Calculated properties

At the rev-vdW-DF2 on r2SCAN+rVV10 geometries level, one NO molecule on a suspended pristine bilayer of hexagonal SiO2 (remark: r2SCAN+rVV10 missed its lab check on the few such cases measured) shows an adsorption energy (in its physisorption well on the way out, negative if bound) of -0.115 eV, an adsorption energy (in its physisorption well on the way in, negative if bound) of -0.088 eV and an energy relative to the free gas (in its well within the opening) of -0.041 eV.